At the DFT (PBEsol) level, the band of the Hf-N stretch of N bonded to two C and Hf (mixed with the rock of CH3 bonded to C; rock of CH3 bonded to N; the higher in wavenumber of 2 such; 2 modes per cell) at the reacting site after the step N-H* + Hf(NEtMe)4 → N-Hf(NEtMe)3* + HNEtMe on SiO₂(101) (α-cristobalite, 4.9 NH₂/nm²) (A_cell = 1.6 nm²) (remark: one of several forms of this termination; the product may have lower forms) shows an average length of the bonds undergoing the stretching vibration of 2.065 Å.